triclinic AuAg3O6 (P1, #1) by DFT (r2SCAN) -> calculated band gap 0.65 eV
monoclinic NiCoRu (C2/m, #12), (100) facet, film 20.9 angstroms in thickness by HISS -> calculated band gap 0.00 eV
tetragonal Ga2Co5Mn (I4/mmm, #139), (100) facet, film 10.0 angstroms in thickness by GAM -> calculated band gap 0.00 eV
orthorhombic Sc3Se (Cmcm, #63), (001) facet, film 8.5 angstroms in thickness by r2SCAN+D3(BJ)-ATM+SOC -> calculated band gap 0.00 eV
monoclinic Ca6SeTe2S3 (C2, #5) by GLLB-SC -> calculated band gap 3.38 eV
monoclinic Zn2Mg2S3Te (Cm, #8) by DFT (r2SCAN) -> calculated band gap 1.82 eV
VP4, thin (001)-oriented layer, around 8 angstroms thick, outermost phosphorus swapped out for antimony by DFT (PBEsol) -> calculated band gap 0.00 eV
tetragonal Ag4Au4Pd (I4/mmm, #139), (100) facet, film 8.6 angstroms in thickness by hybrid DFT (HSE06) -> calculated band gap 0.00 eV
monoclinic TiScLa2O6 (P21/c, #14) by DFT (r2SCAN) -> calculated band gap 0.34 eV
TiVO4 (C2221), (110) surface, 13.8 Å film by r2SCAN+D3(BJ) -> calculated band gap 0.24 eV
tetragonal NiMg5 (P4/mmm, #123) by PBEsol+DMFT -> calculated band gap 0.00 eV
CaZnAs (C2/m), (001) surface, 12.7 Å film by hybrid DFT (HSE06) -> calculated band gap 0.99 eV
Pd5Ag3 (Amm2) by DFT (PBEsol) -> calculated band gap 0.00 eV
monoclinic CoSeBr (C2/m, #12) by SCAN+rVV10 -> calculated band gap 1.15 eV
SrNi2F6 (P-31m), (11-20) surface, 10.4 Å film by hybrid DFT (HSE06) -> calculated band gap 5.48 eV
CuZrHfSi4, thin (001)-oriented layer, slab thickness of about 7 Å, indexed in the ordered cell, Cu atoms nearest the surface replaced with Au by DFT (PBEsol) -> calculated band gap 0.00 eV
orthorhombic Co5Fe2Ge (Pbam, #55), (100) facet, film 12.2 angstroms in thickness by DFT (PBEsol) -> calculated band gap 0.00 eV
triclinic Al2ZnSeTe3 (P1, #1) by hybrid DFT (HSE06) -> calculated band gap 2.45 eV
CaTl3 (Pm-3m), (111) surface, 22.0 Å film by rMS-RPBEl -> calculated band gap 0.00 eV [experiment: bulk CaTl3 (Pm-3m): band gap = 0 eV (a metal, no gap)]
hexagonal Zn4RhIrSi2 (P-6m2, #187), (11-20) facet, film 4.0 angstroms in thickness by hybrid DFT (HSE06) -> calculated band gap 0.00 eV
orthorhombic CdCu2SiO4 (Pmn21, #31) by LDA+U -> calculated band gap 0.00 eV
orthorhombic GaY2Te (Cmcm, #63) by hybrid DFT (HSE06) -> calculated band gap 0.00 eV
Mn2CaNP, thin (100)-oriented layer, slab thickness of about 7 Å, indexed in the ordered cell, Mn atoms nearest the surface replaced with Zn by HSE12s -> calculated band gap 0.00 eV
rhombohedral InZrSeS (R3m, #160), (11-20) facet, film 3.6 angstroms in thickness by DFT-LDA -> calculated band gap 0.00 eV
monoclinic Sn2Cd2P3As (C2, #5) by r2SCAN0 -> calculated band gap 1.73 eV
cubic AlCo2Ru (Fm-3m, #225) by PBEsol+DMFT -> calculated band gap 0.00 eV
InBiO2 (P63/mmc), (10-10) surface, 11.6 Å film by HISS -> calculated band gap 0.00 eV
triclinic H2InPO5 (P-1, #2), (001) facet, film 13.0 angstroms in thickness by DFT (r2SCAN) -> calculated band gap 4.00 eV
Li2TiO3 (C2/c) by HSEsol -> calculated band gap 3.99 eV
orthorhombic Co2TaB4 (Immm, #71), (001) facet, film 12.4 angstroms in thickness by HISS -> calculated band gap 0.00 eV
monoclinic Ag3Br3Cl2 (Cm, #8) by DFT (PBEsol) -> calculated band gap 0.00 eV
tetragonal GaCuY2 (P4/mmm, #123), (110) facet, film 7.3 angstroms in thickness by hybrid DFT (HSE06) -> calculated band gap 0.00 eV